HSE run on MoPt (Pmma, orthorhombic), biaxially strained by +1.5% in the (001) plane finished: density of electronic states g(E) within roughly 0.2 eV on either side of the Fermi level = 0.474 states/eV per atom, mean magnitude of the group velocity on the Fermi surface = 4.982 10⁵ m/s